DFT results

Calculations on C₁₅H₁₁ClO₂ [P1̄, no. 2] with DFT-HSE06 yield a theoretical band gap of 3.66 eV.
Calculations on C₁₂H₈Cl₂N₄Ni [P2₁/c, no. 14] with DFT-HSE06 yield a theoretical band gap of 3.30 eV.
Calculations on BaMgO2 [P4/nmm] with GW (G0W0@r2SCAN) yield a theoretical band gap of 5.02 eV.
Calculations on MgZnO₂ [Pna2₁, no. 33] with DFT-HSE06 yield a theoretical band gap of 3.89 eV. As measured, Mg0.5Zn0.5O (alloy) has a band gap of 4.5 eV (film, metastable solid solution).
Calculations on C₂H₆AlBr₃Te [Pbcm, no. 57] with DFT-HSE06 yield a theoretical band gap of 4.61 eV.
With DFT-HSE06, we obtain for TlHoTe₂ [R3̄m, no. 166] (remark: 4f levels left out) a theoretical band gap of 0.96 eV.
Calculations on Tl2NbOF5 [I4mm] with DFT-HSE06 yield a theoretical band gap of 4.79 eV.
Calculations on Rb₃SrCd₂F₉ [P3̄m1, no. 164] with DFT-HSE06 yield a theoretical band gap of 6.17 eV.
With r2SCAN+U, we obtain for Mg₃Ni₅O₈ [R3̄m, no. 166] a theoretical band gap of 3.45 eV.
Calculations on RbKI₂ [R3̄m, no. 166] with DFT-HSE06 yield a theoretical band gap of 4.96 eV.
Calculations on Tm3Co11B4 [P6/mmm] with DFT-r2SCAN (remark: 4f levels left out) yield a theoretical band gap of 0.00 eV.
Calculations on C₃H₁₁MnNO₈P₂ [P1̄, no. 2] with DFT-HSE06 yield a theoretical band gap of 5.54 eV.